| Formula | Symmetry | Theory | Formation energy from the elements [eV per atom] |
|---|---|---|---|
| Sn₃RuTc₂Pa₃ | P6̄2m | DFT (r2SCAN) | -0.43 |